Within LDA, 4H-CSi is found to have an energy difference ΔE with respect to the R3m phase of -0.15 meV atom⁻¹.